DFT results

Zn2FeF6 (C2/m)
functional: Slack's formula on r²SCAN+U's elastic constants
lattice thermal conductivity estimated with the Slack equation at room temperature: 1.1 W/m·K

CeHfSbO6 (P312)
functional: Slack's formula on r²SCAN's elastic constants
lattice thermal conductivity estimated with the Slack equation at room temperature: 6.0 W/m·K

Cs28HgZn7P14 (R-3)
functional: Slack's formula on r²SCAN's elastic constants
lattice thermal conductivity estimated with the Slack equation at room temperature: 0.1 W/m·K

Mg4Zr13O30 (P-1)
functional: Slack's formula on r²SCAN's elastic constants
lattice thermal conductivity estimated with the Slack equation at room temperature: 2.7 W/m·K